r2SCAN meta-GGA predicts that YHf<sub>2</sub>TaO<sub>8</sub> (I-4m2) has a mean atomic volume of 13.5 A^3/atom. DFT (PBEsol) predicts that CaLaCdCu (F-43m) has a mean atomic volume of 25.2 A^3/atom. rev-vdW-DF2 gives ordered Hg<sub>0.5</sub>Cd<sub>0.5</sub>SnSb<sub>2</sub> (I-4) a mean atomic volume of 36.6 A^3/atom. PET-OMat-S (machine-learned potential) gives MnFe<sub>2</sub>ZnN (P4/mmm) (ε<sub>biax</sub> = -1% in the (110) plane) a mean atomic volume of 10.7 A^3/atom.